| Crystal | Symmetry | System | Theory | Remark | Result |
|---|---|---|---|---|---|
| 4H-carborundum | - | Al at the Si position adjacent to Al at the Si position, Si(k) and Si(k) sites, total magnetization 2 μ_B (q = 0) and 1 μ_B (q = -1), metastable structure at q = -1 | DD-r²SCAN | the spin is unsure; such values missed their lab check | vertical emission energy if radiative (electron capture at charge 0) 3.11 eV; vertical photoionization energy (electron release from charge -1) 3.38 eV; vertical emission energy if radiative (hole capture at charge -1) 0.12 eV; vertical photoionization energy (hole release from charge 0) 0.39 eV |
| m-zirconium(IV) oxide | - | N interstitial, total magnetic moment 1 μB for q = +4 and 0 μB for q = +3, metastable configuration at q = +3 | HSE | one charge is never the lowest (negative U); such energies were too low in their lab check | vertical emission energy if radiative (electron capture at charge +4) 2.58 eV |
| HfZrO4 | Pc | interstitial N, net spin 1 μB at charge +4 and 0 μB at charge +3, in a metastable form at charge +4 | DD-r²SCAN | one charge is never the lowest (negative U); such values missed their lab check | vertical emission energy if radiative (electron capture at charge +4) 4.42 eV |
| quartz (silicon(IV) oxide) | #154 | Sn at the Si position adjacent to S at the O position, total magnetic moment 1 μB for q = +3 and 0 μB for q = +2, metastable configuration at q = +2 | DD-r²SCAN | it has rearranged away from the named sites; one charge is never the lowest (negative U); an unsure charge correction; such values missed their lab check | vertical emission energy if radiative (electron capture at charge +3) 5.70 eV; vertical photoionization energy (electron release from charge +2) 8.96 eV; vertical emission energy if radiative (hole capture at charge +2) 1.62 eV; vertical photoionization energy (hole release from charge +3) 4.88 eV |
| β-trisilicon tetranitride | #176 | H interstitial adjacent to Si on the N site, N sublattice position coordinated by 3 Si atoms, mean separation 1.74 Å, total spin magnetization 1 μB (charge state +1), 0 μB (charge state 0) | DD-r²SCAN | one charge is never the lowest (negative U); such values missed their lab check | vertical emission energy if radiative (electron capture at charge +1) 3.54 eV; vertical photoionization energy (electron release from charge 0) 6.31 eV; vertical emission energy if radiative (hole capture at charge 0) 0.64 eV; vertical photoionization energy (hole release from charge +1) 3.41 eV |
| wurtzite aluminium nitride | - | Al vacancy adjacent to S at the N position, spin state with total moment 1 μB for defect charge -1 and 0 μB for defect charge -2 | DD-r²SCAN | such values missed their lab check | vertical emission energy if radiative (electron capture at charge -1) 2.73 eV; vertical photoionization energy (electron release from charge -2) 4.43 eV; vertical emission energy if radiative (hole capture at charge -2) 2.22 eV; vertical photoionization energy (hole release from charge -1) 3.92 eV |
| rutile GeO2 | P42/mnm | Rh on Ge's site, net spin 2 μB at charge +1 and 1 μB at charge 0 | r²SCAN | such energies were too low in their lab check | vertical emission energy if radiative (electron capture at charge +1) 1.64 eV; vertical photoionization energy (hole release from charge +1) 0.86 eV |
| diamond cubic elemental silicon | - | substitutional S atom adjacent to a substitutional Ge atom, spin state with total moment 0 μB for defect charge +2 and 1 μB for defect charge +1 | DD-r²SCAN | such values missed their lab check | vertical emission energy if radiative (electron capture at charge +2) 0.64 eV; vertical photoionization energy (electron release from charge +1) 0.90 eV; vertical emission energy if radiative (hole capture at charge +1) 0.25 eV; vertical photoionization energy (hole release from charge +2) 0.51 eV |
| monoclinic hafnium(IV) oxide | - | H interstitial adjacent to Nb at the Hf position, total magnetic moment 1 μB for q = -1 and 2 μB for q = -2, metastable configuration at q = -1 | r²SCAN | the pair isn't bound at some charges; the host also self-traps holes; such energies were too low in their lab check | vertical emission energy if radiative (hole capture at charge -2) 3.09 eV |
| cubic diamond (carbon) | - | substitutional Sc atom, spin state with total moment 0 μB for defect charge +1 and 1 μB for defect charge 0 | r²SCAN | the spin is unsure; may be a broken-symmetry spin state; such energies were too low in their lab check | vertical emission energy if radiative (electron capture at charge +1) 3.84 eV; vertical photoionization energy (electron release from charge 0) 4.11 eV; vertical emission energy if radiative (hole capture at charge 0) 0.25 eV; vertical photoionization energy (hole release from charge +1) 0.52 eV |
| wurtzite zinc monoxide | - | As at the Zn position, spin state with total moment 1 μB for defect charge +2 and 0 μB for defect charge +1 | HSE | one charge is never the lowest (negative U); such energies were too low in their lab check | vertical emission energy if radiative (electron capture at charge +2) 0.06 eV; vertical photoionization energy (hole release from charge +2) 2.48 eV |
| hexagonal La2O3 | P-3m1 | C on La's site, net spin 0 μB at charge +1 and 1 μB at charge 0 | r²SCAN | one charge is never the lowest (negative U); the host also self-traps holes; such energies were too low in their lab check | vertical emission energy if radiative (hole capture at charge 0) 2.95 eV |